Computed values

YAg<sub>2</sub>Si<sub>2</sub> in I4/mmm, neutral antisite silicon on the silver sublattice, periodic cell with 25 atoms by PBEsol -> density of states within about 0.4 eV of the Fermi level 0.293 states/eV per atom
K3HWOS4 in No. 31, P incorporated on the S sublattice (PS) (site 2 of 3), sublattice concentration 1/16 by MS-B86bl (remark: doubtful: it includes the strain energy of another functional's geometry) -> substitution energy 2.54 eV
Fe2Al in I41/amd, (001) surface, 11.2 Å film by LDA (remark: doubtful: it includes the strain energy of another functional's geometry) -> surface energy 2.14 J/m²
Fe3Si in P63/mmc, (0001) surface, 6.1 Å film by rVV10 -> work function 5.04 eV
TaVO<sub>5</sub> in P4/nmm by HSEsol -> calculated widest gap near the Fermi level 3.064 eV, calculated gap between filled and empty levels 3.064 eV
Y<sub>2</sub>C<sub>3</sub>N<sub>6</sub> in C2/m by PBEsol -> shear modulus (Hill average) 45.37 GPa, Young's modulus (Hill average) 119.5 GPa, Poisson's ratio (Hill average) 0.317
B2 MnPd in Pm-3m, Pt substituting for Pd, 1 in 16 by LDA (VWN) -> density of states within about 0.4 eV of the Fermi level 0.693 states/eV per atom, net spin moment of the cell 0.000 μB, largest spin moment on one atom 3.689 μB
Sr<sub>2</sub>IrN<sub>2</sub> in I4/mmm, neutral strontium vacancy defect, 25-atom supercell, referenced to the pure elements by r2SCAN+SOC -> defect formation energy 3.06 eV
ordered GaP<sub>0.75</sub>Sb<sub>0.25</sub> in P3m1, neutral phosphorus self-interstitial, 32-atom supercell, referenced to the pure elements by r2SCAN (remark: doubtful) -> defect formation energy 2.76 eV
Ti<sub>2</sub>MoAu in Fm-3m by EAM (force field) -> volume 17.6 Å³ per atom
CrWCN in P3m1, (11-20) surface, 5.6 Å film by optB86b-vdW (remark: doubtful: it includes the strain energy of another functional's geometry) -> surface energy 3.48 J/m²
PdCuAl<sub>2</sub> in P4/mmm, neutral palladium vacancy defect, 32-atom supercell, referenced to the pure elements by r2SCAN+SOC (remark: doubtful: it includes the strain energy of another functional's geometry) -> defect formation energy 1.83 eV
TiVW in P4/nmm by PBEsol -> elastic constant C33 245.2 GPa, elastic constant C44 26.96 GPa, Poisson's ratio (Hill average) 0.394, longitudinal speed of sound in a polycrystal 4.744 km/s, transverse speed of sound in a polycrystal 1.981 km/s, elastic Debye temperature 270.9 K
CuAu-type CuInS<sub>2</sub>, iron replacing copper, 1/8 substitution by r2SCAN -> net spin moment of the cell 3.074 μB, largest spin moment on one atom 2.804 μB
N2S3Cl2 in P21, sheet, 2 layers by rVV10 -> hole mass (harmonic mean over directions) 2.004 m_e
Y2Mn2Ga2B in C2/m by r2SCAN -> density of states within about 0.4 eV of the Fermi level 0.593 states/eV per atom, shear modulus (Hill average) 59.92 GPa, Young's modulus (Hill average) 153.5 GPa, Poisson's ratio (Hill average) 0.281, longitudinal speed of sound in a polycrystal 5.611 km/s, transverse speed of sound in a polycrystal 3.099 km/s
MoCo<sub>6</sub>Al in P-6m2, iron replacing cobalt (site 2 of 2), 1/18 substitution by PET-OMat-S (machine-learned potential) -> substitution energy 0.14 eV
Mn6Co5Ni in Immm, (001) surface, 6.0 Å film by HISS (remark: doubtful) -> spin polarisation near the Fermi level -7.34 %
CaWO<sub>4</sub> in C2/c, vanadium replacing tungsten, 1/4 substitution by optPBE-vdW -> substitution energy 1.71 eV
Mg<sub>2</sub>YAu(100) surface in Cmcm, d<sub>slab</sub> = 10.9 Å by LDA -> work function 3.75 eV
TiTaMoRh in F-43m, (110) surface, 4.4 Å film by optB88-vdW -> density of states within about 0.2 eV of the Fermi level 0.761 states/eV per atom
HfSn<sub>4</sub>S<sub>9</sub>Se in Cm, two-dimensional crystal, layer count 2 by SG4 -> electron affinity 5.50 eV
RbFeO6I in P312 by r2SCAN+rVV10 -> largest spin moment on one atom 1.730 μB
Sc2ZrN3 in P-3m1 by PBEsol (remark: without LO-TO splitting) -> top optical phonon 575 cm⁻¹